tetragonal RbLiSe (space group P4/nmm), uniaxial strain ∥ [100]: -1.2% by PET-OMat-S+D3(BJ) (machine-learned potential) => strain-induced change in total energy 0.477 meV per atom, σ (uniaxial, tension positive) -0.526 GPa
Hg5Se4Te (space group P3m1), -1.5% uniaxial strain along [0001], other dimensions held by BEEF-vdW => strain-induced change in total energy 1.466 meV per atom, σ (uniaxial, tension positive) -0.939 GPa
monoclinic Mn₃Fe₄Co (space group P2/m), under an applied pressure of 20 GPa by DFT-PBEsol => net magnetization 1.4 μ_B/atom
trigonal ordered VS₀.₈Se₁.₂ (space group P3m1), uniaxial strain ∥ [1-100]: -3.6% by rev-vdW-DF2 => electronic density of states near the Fermi level (within about 0.4 eV) 0.652 states/eV per atom, strain-induced change in total energy 11.31 meV per atom, σ (uniaxial, tension positive) -5.494 GPa
monoclinic C₇H₅BrO₂ (space group P2₁) by r2SCAN+D3(BJ) => ΔHf -0.3 eV/atom
HfAuCu4 (space group F-43m) by rev-vdW-DF2 (remark: doubtful: it includes the strain energy of another functional's geometry) => ΔHf -0.3 eV/atom
β-Cu₃Ti by DFT-PBEsol => volume 12 Å^3/atom
Ba2UCoO6 (space group Fm-3m) by MACE-MPA-0 (machine-learned potential) => shear modulus (VRH average) 18.81 GPa, polycrystalline Young's modulus (Hill) 53.02 GPa, Hill-averaged Poisson ratio 0.409, polycrystalline P-wave velocity 4.106 km/s, polycrystalline transverse sound velocity 1.609 km/s, elastic-constant Debye temperature TD 218.9 K